Q: What does r²SCAN+SOC give for Cs$_{2}$TaBr$_{4}$I$_{2}$ (space group No. 139)?
A: The V/N is 38.8 Å3/atom.

Q: What does DFT (PBEsol) give for the (1 0 0) facet of AlCsTe$_{2}$ (space group #140) (4.5 Å film)?
A: The EA is 2.70 eV.

Q: What does SCAN give for a neutral Sn vacancy defect in SnSi$_{3}$Ge$_{4}$ (space group #42) (32-atom cell, from the pure elements) (remark: doubtful: it includes the strain energy of another functional's geometry)?
A: The E$_{f}$ is 2.89 eV.

Q: What does r2SCAN meta-GGA give for Sn substituting for In (site 1 of 2) in InGaP2 (space group Cm) (12.5% Sn)?
A: The calculated largest eigenvalue gap in the neighborhood of the Fermi level is 1.224 eV and the calculated highest occupied to lowest unoccupied eigenvalue gap is 0.000 eV.
When InGaP2 (phase not stated) is measured, the band gap is 1.83 eV (p-type layer in tandem cell).

Q: What does MACE-MPA-0 (machine-learned potential) give for a neutral Cu vacancy defect in CuAuCaGe$_{2}$ (space group #119) (25-atom cell, from the pure elements)?
A: The E$_{f}$ is 0.41 eV.

Q: What does LDA (VWN) give for Ti2WCu (space group P4/mmm)?
A: The average DOS within approximately ±0.2 eV of the Fermi level is 0.981 states/eV per atom and the mean carrier speed at the Fermi energy is 3.270 10⁵ m/s.

Q: What does DFT (PBEsol) give for Zr$_{6}$C$_{2}$O (space group #58)?
A: The average DOS within approximately ±0.4 eV of the Fermi level is 0.770 states/eV per atom, the shear modulus (VRH average) is 67.20 GPa, the Hill-averaged Young's modulus is 176.1 GPa, the Poisson's ratio (Voigt–Reuss–Hill average) is 0.310, the longitudinal sound velocity v$_{l}$ (polycrystalline) is 6.043 km/s and the aggregate shear-wave velocity V$_{S}$ is 3.171 km/s.

Task: estimate the r2SCAN meta-GGA result for the (1 0 0) facet of CoLaSb$_{2}$ (space group #129) (6.5 Å film).
Answer: calculated band gap 0.00 eV

Task: estimate the HSE03 result for a neutral Si vacancy defect (next to 4 Si, 2 Ta and 2 Ti) in Ta$_{2}$TiZrSi$_{8}$ (space group #38) (36-atom cell).
Answer: average DOS within approximately ±0.4 eV of the Fermi level 0.299 states/eV per atom

Q: What does DFT (PBEsol) give for Ag substituting for Ru in RuSn2 (space group I4/mcm) (1 in 8)?
A: The average DOS within approximately ±0.4 eV of the Fermi level is 0.545 states/eV per atom.

Task: estimate the r²SCAN+D3(BJ) result for a freestanding sheet of ReWS$_{4}$ (space group #8) (1 layer).
Answer: workfunction 4.39 eV

Q: What does HSE12s give for a neutral Se-on-S antisite (site 3 of 7) in TaMo3S7Se (space group P3m1) (48-atom cell)?
A: The average DOS within approximately ±0.4 eV of the Fermi level is 0.158 states/eV per atom.

Task: estimate the HISS result for a neutral Y vacancy defect (site 5 of 5) in ZrY$_{14}$La (space group #123) (32-atom cell).
Answer: average DOS within approximately ±0.4 eV of the Fermi level 1.312 states/eV per atom

Task: estimate the rVV10 result for TiSTe (space group #10).
Answer: average DOS within approximately ±0.4 eV of the Fermi level 0.458 states/eV per atom

Task: estimate the BLYP result for Mo$_{8}$WTa$_{3}$ (space group #71).
Answer: average DOS within approximately ±0.4 eV of the Fermi level 0.525 states/eV per atom

Task: estimate the DFT (PBEsol) result for a neutral Te vacancy (site 6 of 6) in a sheet of InGa2Te3 (36-atom cell).
Answer: z$_{max}$ − z$_{min}$ of the atomic positions 5.720 Å, average outward breathing displacement of the defect's nearest neighbours -0.348 Å and maximum host-atom displacement 0.451 Å